{"formula": "triclinic CrFeSr2O6", "sg": "P1", "xc": "r2SCAN+U", "E_f [eV per atom]": -2.43}
{"formula": "rhombohedral LuNd4Li5Se2S8", "sg": "R-3m", "xc": "r2SCAN", "E_f [eV per atom]": -2.01}